{"compound": "H scission step BH2OC(CH3)(CHC(CH3)(O))* → BHOC(CH3)(CHC(CH3)(O))* + H* on the (0001) facet of Co", "method": "RPBE//rev-vdW-DF2", "remark": "the reactant is unbound in this method, so this means little", "intrinsic activation energy of the surface step, from the adsorbed reactant [eV]": 0.18}
{"compound": "the reaction SiF2CH3* → CH3* + SiF2* on Si-terminated NbSi2(10-12)", "method": "r²SCAN+rVV10//rev-vdW-DF2", "remark": "the same calculation in rev-vdW-DF2 missed its lab check", "intrinsic activation energy of the surface step, from the adsorbed reactant [eV]": 0.94}
{"compound": "reaction Mo(CH2CHCH2)Cp(CO)2* → Mo(cyclo[CCHCHCHCH])(CH2CHCH2)(CO)2* + H* on Mo(110) precovered with 4.6 H per nm²", "system": "surface cell area 1.75 nm²", "method": "RPBE//rev-vdW-DF2", "remark": "a bond is so stretched that an adsorbate may be little more than its pieces; an adsorbed state may be short-lived; the barrier may be far too high, as the path may not begin at the reactant's lowest pose", "intrinsic activation energy of the surface step, from the adsorbed reactant [eV]": 1.46}
{"compound": "COOH* → CO* + OH* on Ru(10-15)", "method": "RPBE//rev-vdW-DF2", "intrinsic activation energy of the surface step, from the adsorbed reactant [eV]": 0.37}
{"compound": "the reaction Al(N(CH3)2)F2* → AlF2* + N(CH3)2* on Al/Rh-terminated RhAl(110)", "method": "rev-vdW-DF2", "remark": "this method missed its lab check", "intrinsic activation energy of the surface step, from the adsorbed reactant [eV]": 0.78, "saddle-point energy with respect to the gaseous reactant [eV]": -1.63}
{"compound": "elementary step SiBr2I2* → SiBrI2* + Br* on Si-terminated MoSi2(10-11) (hexagonal phase)", "method": "rev-vdW-DF2", "remark": "this method missed its lab check; the surface itself rearranges", "intrinsic activation energy of the surface step, from the adsorbed reactant [eV]": 0.45, "saddle-point energy with respect to the gaseous reactant [eV]": -0.23}
{"compound": "H-transfer step from adsorbed Rh(C2H5)(PF3)2 to the Rh(111) surface, Rh(C2H5)(PF3)2* → Rh(C2H4)(PF3)2* + H*", "method": "optB88-vdW//rev-vdW-DF2", "remark": "the same calculation in rev-vdW-DF2 missed its lab check", "intrinsic activation energy of the surface step, from the adsorbed reactant [eV]": 0.68}
{"compound": "the reaction Al(N(CH3)2)3* → Al(N(CH3)2)2* + N(CH3)2* on Al-terminated θ-CuAl2(001)", "method": "RPBE//rev-vdW-DF2", "intrinsic activation energy of the surface step, from the adsorbed reactant [eV]": 0.59, "saddle-point energy with respect to the gaseous reactant [eV]": -0.48}
{"compound": "breakdown of SiCl₂SiCl₃ already adsorbed on Co/Si-terminated CoSi₂(110) into SiCl₃* and SiCl₂*", "method": "RPBE//rev-vdW-DF2", "intrinsic activation energy of the surface step, from the adsorbed reactant [eV]": 0.84}
{"compound": "Br-transfer step from adsorbed WOBr to the W(110) surface, WOBr* → WO* + Br*", "method": "RPBE//rev-vdW-DF2", "intrinsic activation energy of the surface step, from the adsorbed reactant [eV]": 0.62}
{"compound": "Ru(CH3C(CH2)CH3)F4* → RuF4* + CH3C(CH2)CH3* on the Al-terminated RuAl(100) surface", "method": "r²SCAN+rVV10//rev-vdW-DF2", "remark": "the same calculation in rev-vdW-DF2 missed its lab check; only an estimate, as no saddle converged", "intrinsic activation energy of the surface step, from the adsorbed reactant [eV]": 1.01}
{"compound": "reaction CH3C(CH2)CH2* → tmm* + H* on Mo/N-terminated β-Mo2N(001)", "system": "tmm: trimethylenemethane", "method": "optB88-vdW//rev-vdW-DF2", "remark": "the same calculation in rev-vdW-DF2 missed its lab check", "intrinsic activation energy of the surface step, from the adsorbed reactant [eV]": 0.40}
{"compound": "cyclo[CH2CHCHCHCHCH](ad) → CH2CHCHCHCHCH(ad) isomerization at the Cu(111) surface", "method": "r²SCAN+rVV10//rev-vdW-DF2", "remark": "the same calculation in rev-vdW-DF2 missed its lab check", "intrinsic activation energy of the surface step, from the adsorbed reactant [eV]": 1.68}
{"compound": "bond-breaking step that turns adsorbed SiH2Cl into adsorbed SiHCl plus hydrogen adatom on Co/Si-terminated CoSi(100)", "method": "RPBE//rev-vdW-DF2", "remark": "the top lies below the separated reactants or products", "intrinsic activation energy of the surface step, from the adsorbed reactant [eV]": 0.16}
{"compound": "the reaction Al(CH3)3* → Al(CH3)2* + CH3* on Al/Sc-terminated Al3Sc(111) precovered with 10.3 Sc per nm²", "system": "1.16 nm² cell", "method": "rev-vdW-DF2", "remark": "this method missed its lab check on clean surfaces' barriers; the surface itself rearranges; the program warned about an electronic state; the barrier may be too high, as the path starts above the reactants' lowest state", "intrinsic activation energy of the surface step, from the adsorbed reactant [eV]": 0.51}
{"compound": "reaction Ni(CH2CHCH2)(Cp)* → Ni(Cp)* + CH2CHCH2* on Al/Ni-terminated NiAl(110) precovered with 2.1 CH2CHCH2 per nm²", "system": "surface cell area 0.94 nm²", "method": "rev-vdW-DF2", "remark": "this method missed its lab check on clean surfaces' barriers; DFT didn't follow the whole path", "intrinsic activation energy of the surface step, from the adsorbed reactant [eV]": 1.02, "saddle-point energy with respect to the gaseous reactant [eV]": 0.30}
{"compound": "bond-breaking step that turns adsorbed CH2CH into adsorbed CH2C plus hydrogen adatom on Al/Ir-terminated IrAl(110)", "method": "optB88-vdW//rev-vdW-DF2", "remark": "the same calculation in rev-vdW-DF2 missed its lab check", "intrinsic activation energy of the surface step, from the adsorbed reactant [eV]": 0.52}
{"compound": "H atom transfer from adsorbed CH3N(CH2)CH3 to the Al-terminated Al3Ti(110) surface, leaving CH3N(CH)CH3*", "method": "optB88-vdW//rev-vdW-DF2", "remark": "the same calculation in rev-vdW-DF2 missed its lab check", "intrinsic activation energy of the surface step, from the adsorbed reactant [eV]": 1.04}
{"compound": "bond-breaking step that turns adsorbed TiHNF into adsorbed TiHN plus fluorine adatom on N/Ti-terminated TiN(100)", "method": "optB88-vdW//rev-vdW-DF2", "remark": "the same calculation in rev-vdW-DF2 missed its lab check", "intrinsic activation energy of the surface step, from the adsorbed reactant [eV]": 1.89}
{"compound": "H atom transfer from adsorbed CH2C to the Si-terminated C54-TiSi2(111) surface, leaving CHC*", "method": "optB88-vdW//rev-vdW-DF2", "remark": "the same calculation in rev-vdW-DF2 missed its lab check", "intrinsic activation energy of the surface step, from the adsorbed reactant [eV]": 1.10}
{"compound": "Ta(NH2)(HF)(ads) → Ta(NH2)(ads) + HF(ads) on ε-TaN(10-11) (N termination)", "method": "r²SCAN+rVV10//rev-vdW-DF2", "remark": "the same calculation in rev-vdW-DF2 missed its lab check; freeing the products takes more than this barrier; a reactant or product has no intact minimum", "intrinsic activation energy of the surface step, from the adsorbed reactant [eV]": 0.28}
{"compound": "SiCl3F(ads) → SiCl3(ads) + F(ads) on Si-terminated IrSi(011) (axes b < a < c)", "method": "RPBE//rev-vdW-DF2", "remark": "the path may rise further; only an estimate, as no saddle converged; further bonds break past the saddle; the reactant is unbound in this method, so this means little", "intrinsic activation energy of the surface step, from the adsorbed reactant [eV]": 1.06}
{"compound": "Al(N(CH3)2)Cl dissociation to Al(N(CH3)2) + Cl on γ-TiAl(110) (Al-terminated, all species adsorbed)", "method": "optB88-vdW//rev-vdW-DF2", "remark": "the same calculation in rev-vdW-DF2 missed its lab check; the top lies below the separated reactants or products", "intrinsic activation energy of the surface step, from the adsorbed reactant [eV]": 0.83}
{"compound": "breakdown of SiCl₂SiCl₃ already adsorbed on Ni/Si-terminated NiSi(111) into SiCl₃* and SiCl₂*", "method": "RPBE//rev-vdW-DF2", "remark": "an earlier saddle may be higher", "intrinsic activation energy of the surface step, from the adsorbed reactant [eV]": 0.91}
{"compound": "CH2C(C)CHCHC_ads → CHCHC_ads + CH2CC_ads on ScSi(010) (Sc/Si-term., c < a < b)", "method": "rev-vdW-DF2", "remark": "this method missed its lab check", "intrinsic activation energy of the surface step, from the adsorbed reactant [eV]": 1.38}
{"compound": "reaction Ir(EtCp)(chd)* → Ir(cyclo[CH2CHCHCHCHCH])(EtCp)* + H* on Ir(211)", "system": "chd: 1,3-cyclohexadiene", "method": "RPBE//rev-vdW-DF2", "remark": "DFT didn't follow the whole path", "intrinsic activation energy of the surface step, from the adsorbed reactant [eV]": 0.12, "saddle-point energy with respect to the gaseous reactant [eV]": -1.80}
{"compound": "O-transfer step from adsorbed CCO to the Pt(111) surface, CCO* → C2* + O*", "method": "RPBE//rev-vdW-DF2", "intrinsic activation energy of the surface step, from the adsorbed reactant [eV]": 4.25}
{"compound": "reaction Ru(Me-amd)2(CO)* → Ru(Me-amd)(CO)* + Me-amd* on Ru/Si-terminated CsCl-type RuSi(110)", "system": "Me-amd: N,N'-dimethylacetamidinate", "method": "RPBE//rev-vdW-DF2", "intrinsic activation energy of the surface step, from the adsorbed reactant [eV]": 0.52}
{"compound": "reaction CCHCHCHC* → CHCHCHC* + C* on Si-terminated ZrSi2(021) (axes c < a < b)", "method": "r²SCAN+rVV10//rev-vdW-DF2", "remark": "the same calculation in rev-vdW-DF2 missed its lab check", "intrinsic activation energy of the surface step, from the adsorbed reactant [eV]": 0.93}
{"compound": "the reaction C2H2* → 2 CH* on Al-terminated Al3Ta(110)", "method": "rev-vdW-DF2", "remark": "this method missed its lab check", "intrinsic activation energy of the surface step, from the adsorbed reactant [eV]": 0.85, "saddle-point energy with respect to the gaseous reactant [eV]": -0.93}
{"compound": "the reaction CH3C(C)NC* → CH3CC* + CN* on Al/Co-terminated CoAl(110)", "method": "RPBE//rev-vdW-DF2", "remark": "the program warned about an electronic state", "intrinsic activation energy of the surface step, from the adsorbed reactant [eV]": 0.92}